First-principles data

r²SCAN with independent particles and HSE06's gap, at 589 nm gives LiTaNi2Sb2 (space group I-42d) (gap: HSE06, wavelength: 589, thickness: 500) an optical constant n at 589 nm of 4.36 and a birefringence Δn at 589 nm of 1.424.